dissociation of adsorbed CH3CH2CH2CH2 into CH3CH2CH2CH* and H* on Si-terminated Mo3Si(110) | optB88-vdW//rev-vdW-DF2 (remark: not checked against measurements) | reaction energy with each species adsorbed separately: 0.82 eV
gas-phase PO2⁺ production via e⁻ + PO2(OH) → PO2⁺ + OH + 2e⁻ | PBE0-D3(BJ)//ωB97X-D3(BJ) (remark: not checked against measurements) | reaction threshold energy from thermochemistry at 0 K: 15.34 eV
a-InGaZnO (In:Ga:Zn = 1:2:1), Ga atom (bonded to 4 O; to 5 O without the defect; 3.85 Å from the defect) at an O vacancy (charge +2; the missing O was bonded to 1 In, 2 Ga and 1 Zn; nearest metals Ga at 2.4 Å, Zn at 2.5 Å, In at 2.5 Å, Ga at 2.8 Å and Ga at 3.6 Å) | LAK on r2SCAN geometries (remark: such values missed their lab check; a learned potential made the glass) | ⁷¹Ga QCC (C_Q): -15.4 MHz
single Cu impurity in OSG (SiCOH) with a CH3/Si ratio of 1, charge 0, mean over cells | r2SCAN+rVV10 on r2SCAN geometries (remark: not checked against measurements; the glass is a bond-switching model; charge or spin leaves the guest in some cells; a lower path may be missing) | E_m for migration 10 Å away from the lowest-energy site: 1.50 eV
zincblende boron monoarsenide, C atom occupying an As lattice site (C_As), charge -1 | DFT-PBEsol (remark: from a small supercell, whose images affect the defect strongly) | onsite force constant Φ_ii of the carbon atom along any direction: 19.0 eV/Å²
gaseous isobutane, C atom (bonded to H and 3 C), isolated molecule | RPBE ΔSCF on r2SCAN+rVV10 geometries | C 1s BE (vs. E_vac, one-point calibration to experiment): 290.63 eV | shift in C 1s core ionisation energy relative to carbon attached to 4 H in CH4 gas: -0.21 eV
bare Cu(100), inhibitor layer of (dimethylamino)trimethylsilane (bound by SiMe3(NMe2) → SiC5H14N* + ½ H2), 1.01 nm² cell | r2SCAN+rVV10 (remark: this method missed its lab check on layers' densities and losses; the full layer is unfavourable at 200 °C and 100 Pa) | mean reaction energy of the molecules added between 1 and 2 per nm²: -0.29 eV
Hf-on-Nb substitutional defect at the 180° ferroelectric domain wall parallel to (11-20) in R3c LiNbO3, the Y wall, charge -1, defect at (0, 0, 0) of the non-polar parent's rhombohedral cell, one defect per 82 Å² of wall | LDA on r2SCAN+rVV10 geometries (remark: not checked against measurements; uncorrected for its images' field, which can attract the wall) | barrier to the wall stepping through the defect in the more favourable direction: 0.137 eV | energy barrier for the domain wall to step through the defect in the harder direction: 0.138 eV | maximum cumulative energy rise as the domain wall passes the defect, easier direction: 0.201 eV | overall migration barrier of the domain wall past the defect in the harder direction: 0.204 eV
pristine RuAl (110) facet, N atom (bonded to C and N, and to Ru of the surface) of intact adsorbed benzotriazole, coverage 1.00 per nm² | r2SCAN+rVV10 | d(N–C): 1.37 Å | d(N–N): 1.37 Å | adsorbate–surface N–Ru bond length: 2.18 Å | height relative to the topmost heavy atom of the surface before adsorption: 1.9 Å
AlMe2Cl adsorbed on bare rutile TiO2(110), coverage 0.87 per nm², intact | HSE06-D3//r2SCAN+rVV10 (remark: not checked against measurements; depends on the slab's thickness; counts from the monomer, though the vapour can be largely dimers) | E_ad (negative values indicate attraction to the surface): -2.27 eV
low-density non-crystalline InGaZnO4 (mass density 5.24 g/cm³), O atom (neighbours Ga at 2.00 Å (which has 5 O), Ga at 2.02 Å (4 O), In at 2.25 Å (4 O), In at 2.27 Å (3 O); 3.01 Å from the defect) at an O vacancy holding one H (charge 0; as H on metal; the missing O was bonded to 2 In and 2 Zn; nearest metals In at 1.8 Å, In at 2.2 Å, Zn at 2.3 Å, Zn at 2.5 Å and Ga at 4.0 Å) | LAK on r2SCAN geometries (remark: a learned potential made the glass; this form is never the stable one in HSE06) | spin-up minus spin-down s-electron count in the atomic PAW sphere: 0.015 electrons | p spin population ρ_p inside the atom's PAW sphere: 0.091 electrons
free-standing (110) slab of tetragonal (P42/nmc) ZrO2 with 6 cation layers, indexed on a 3.6 × 3.6 × 5.2 Å cell, with 2 × (O added as a peroxide) on each face per 26 Å² cell | r2SCAN+rVV10 (remark: not checked against measurements) | surface energy σ (mean of both faces, relative to the crystal and free O2 at 0 K): 1.95 J m-2 | E − E_ref (ref.: bulk monoclinic P21/c with isolated O2 at 0 K): 596.4 meV per cation | ΔE_bulk of the parent phase relative to the m-phase (P21/c): 60.9 meV per cation | adsorption energy per O atom as peroxide, relative to the bare film and O2 (negative if favorable): -0.158 eV | vacuum-level difference ΔE_vac between the two sides (absolute value): 0.01 eV | ionisation energy minus that of the adsorbate-free film (taken from the bulk valence band edge, mean of both sides): 0.34 eV
ring fragment cyclo[C(CH2CH3)CH2CH2CH2CH] adsorbed on the Si-terminated NiSi2(111) facet | r2SCAN+rVV10//rev-vdW-DF2 (remark: the same calculation in rev-vdW-DF2 missed its lab check) | adsorption energy, with more negative values meaning stronger binding: -1.25 eV | ΔE_f [CH4(g)/H2(g) reference]: 5.40 eV
single Ca adatom on a free-standing pristine GaSe monolayer, where it lands, in a periodic sheet of 64 atoms | HSE06+rVV10 on r2SCAN+rVV10 geometries | highest occupied eigenvalue aligned to the electrostatic vacuum potential on the atom's side: -4.63 eV | energy of the lowest unoccupied state referenced to the atom-side vacuum level: -2.65 eV
Cr single atom + V_S(top) in free-standing 1T-SnS2 monolayer, where it lands from below | r2SCAN+rVV10 (remark: this method missed its lab check) | h above the central plane of the sheet: -2.03 Å
Mo/1T-SnS2 monolayer (single adatom), unreacted with the surface | HSE06+D3(BJ)//r2SCAN+rVV10 (remark: the same calculation in r2SCAN+rVV10 missed its lab check) | binding energy relative to the free atom (positive = bound): 3.83 eV
amorphous Ga2O3 (a-Ga2O3), Ga atom (neighbours O at 1.85, 1.86 and 1.87 Å; H at 1.93 Å; nearest metal Ga at 2.71 Å; 1.65 Å from the defect) at an O vacancy holding one H (charge 0; as H on metal; the missing O was bonded to 3 Ga; nearest metals Ga at 1.6 Å, Ga at 1.8 Å, Ga at 2.0 Å, Ga at 3.2 Å and Ga at 3.4 Å) | HSE06 on r2SCAN geometries (remark: not checked against measurements; a learned potential made the glass; this method's Ga and In couplings were 30 to 70% too small in two measured radicals; the isotropic part lacks core polarization; this form is never the stable one in HSE06) | A_iso(⁶⁹Ga): 1216 MHz | ⁶⁹Ga hyperfine tensor eigenvalue closest to zero: 1170 MHz | principal value of A(⁶⁹Ga) with the second-largest magnitude: 1173 MHz | ⁶⁹Ga hyperfine coupling A_zz (largest-magnitude principal value): 1305 MHz
a-SiO2 (4.1 OH/nm²), reaction O-H* + HfCp(NMe2)3 → O-Hf(C5H5)(NMe2)2* + HNMe2 (HfCp(NMe2)3 = (cyclopentadienyl)tris(dimethylamido)hafnium) at a full inhibitor layer of bis(dimethylamino)dimethylsilane (bound by SiMe2(NMe2)2 + H* → SiC4H12N* + C2H7N; 2.1 per nm²), less one molecule per cell,, 1.45 nm² cell | r2SCAN+rVV10 (remark: one patch of a glass that a learned potential made; the reference layer relaxed to a lower form; the slab has a lower form) | H–N distance of the forming or breaking bond in the activated complex: 1.31 Å | Hf–O distance of the forming or breaking bond in the activated complex: 3.59 Å | O–H distance of the forming or breaking bond in the activated complex: 1.19 Å | Hf–N distance of the forming or breaking bond in the activated complex: 2.15 Å
coincidence interface of Pnma NiSi(010) with Ta-terminated WC-type TaN(0001), matched at 5:19 surface cells, rotated by 7.4°, TaN strained by 3.5% and -3% | DFT-r2SCAN (remark: an idealized interface; the partner is strained, as a thick film wouldn't be; a lower structure may exist) | d_min(Ni-N) across the interface: 3.49 Å | d_min(Ni-Ta) across the interface: 2.49 Å | d_min(Si-N) across the interface: 3.63 Å | d_min(Si-Ta) across the interface: 2.53 Å
CH3CH2CH2C(a) → CH3CH2CHC(a) + H(a) on Al3Sc(111)-Al/Sc | rev-vdW-DF2 (remark: not checked against measurements) | reaction energy with each species adsorbed separately: -0.26 eV
amorphous indium gallium oxide (In:Ga = 3:1 in atomic ratio) with interstitial chlorine, at a site where it rests at charge -1 as a chloride ion, with Cl bonded to In at 2.47 Å, In at 2.64 Å, Ga at 2.69 Å, Fermi level at the conduction band minimum, against ½Cl2 | DD-PBE0 (remark: a learned potential made the glass; not checked against measurements; one site in one model) | formation energy at charge -1: 0.11 eV
zinc-blende GaP (F-43m), Cl on P's site, charge +2, atom: P with 4 Ga at 2.31 to 2.39 Å, 3.9 Å from the defect | r2SCAN ΔSCF (remark: such values missed their lab check, which had only other elements) | P 2p core-level shift relative to the perfect crystal: 0.67 eV | P 2p BE shift due to initial-state effects, relative to the perfect lattice: 0.66 eV | ΔE_B(P 2p) due to final-state effects (vs. the pristine host): 0.01 eV
SiO2 on Si(110), Si atom (bonded to 1 O at 1.88 Å and 3 Si at 2.34 to 2.37 Å; 2.5 Å from the defect's centre; 0.8 Å into the Si from the interface) at interstitial H (charge +1; 1.3 Å into the amorphous SiO2 from the interface) in a stack | PBEsol ΔSCF on HSE06 geometries (remark: atoms' shifts narrowly missed their lab check; one small model of the interface; the frozen core made Si's shifts 12% too large in test molecules) | Si 2p XPS chemical shift from the mean binding energy inside the defect-free silicon: 1.34 eV | Si 2p initial-state shift with respect to the average binding energy in the interior of the silicon without the defect: 1.29 eV | final-state contribution to the Si 2p core-level shift relative to the mean line inside defect-free Si: 0.05 eV
(001)-oriented polar orthorhombic Hf0.5Zr0.5O2 (space group Pca2_1) between short-circuited (110)-oriented tungsten electrodes, 8 cation planes thick, ordered alloy, bcc W strained to fit the film, abrupt single-domain model, polarization counted from cubic fluorite, with Ta in place of all the outermost cations and 1/2 O added for each outermost cation at its top interface, polarized toward the top interface | r2SCAN+rVV10 (remark: not checked against measurements) | normal component of the zero-field polarization for the geometry of the film's central layers, measured from centrosymmetric cubic fluorite: 52.7 μC/cm2 | D (mid-film): 51.8 μC/cm2 | mid-film ε_⊥ (vs. bulk clamped to the film's in-plane lattice): 0.0 % | bulk value of the average out-of-plane cation–anion polar shift: 0.29 Å